First-principles data

1. amorphous hydrogenated carbon (a-C:H) containing 36 at.% hydrogen (C96H54 model), one N2 molecule: rev-vdW-DF2 on r2SCAN+rVV10 geometries (remark: not checked against measurements; the glass is a bond-switching model; for the intact gas, which may also react with the glass) solution energy E_sol at the lowest-energy site (gas-phase reference, negative = bound, median over 5 simulation cells) -0.29 eV
2. wurtzite AlN co-doped with Ca on 2.08% of cation sites and O on 2.08% of anion sites, zero external stress, random alloy modelled by one Al47CaN47O SQS: LDA (remark: the same calculation in r2SCAN+rVV10 missed its lab check) high-frequency relative permittivity ε∞ perpendicular to c 4.46, ion-clamped dielectric constant parallel to c 4.68
3. W(OH)(ads) + H(ads) → W(ads) + H2O(ads) on Si-terminated tetragonal WSi2(112): harmonic transition-state theory on optB88-vdW//rev-vdW-DF2 (remark: the same calculation in rev-vdW-DF2 missed its lab check on barriers; the saddle is only one stage's, and another may be higher; DFT didn't follow the whole path) log10 k_fwd (s⁻¹ per site, unit coverages) at 200 °C -13.4, log10 k_fwd (s⁻¹ per site, unit coverages) at 300 °C -8.9, log10 k_fwd (s⁻¹ per site, unit coverages) at 400 °C -5.7, 300 °C reverse rate constant per site at unit coverages, log10(k/s⁻¹) 11.1
4. ZrHfO4 (P21, No. 4), Al dopant on a Hf site, chemically ordered alloy: r2SCAN with HSE06 band edges (remark: a further charge may be stable; this method missed its lab check) highest stable charge state 1 e, lowest thermodynamically stable charge state -1 e